Computed values

compound; space group; theory; remark; result
Ti3Cu; Pm-3n; r²SCAN; doubtful: the average over energy may be far from the value at the Fermi level itself, and can even change the other way; electronic density of states near the Fermi level (within about 0.2 eV) 1.137 states/eV per atom
tetragonal Ca3KSr2; P4/mmm, #123; PBEsol+D3(BJ); -; electronic density of states near the Fermi level (within about 0.2 eV) 1.071 states/eV per atom
phi-AgIn2; I4/mcm; r2SCAN+SOC; -; electronic density of states near the Fermi level (within about 0.2 eV) 0.379 states/eV per atom
orthorhombic AgAlMo5Ti; Pmm2, #25; GGA-PBEsol; -; "electronic density of states near the Fermi level (within about 0.2 eV) 0.945 states/eV per atom; Voigt–Reuss–Hill shear modulus 88.40 GPa; aggregate Young's modulus Y (VRH) 233.7 GPa; isotropic Poisson ratio (VRH) 0.322; isotropic aggregate VP 6.115 km/s; transverse sound velocity vt of the polycrystalline aggregate 3.136 km/s"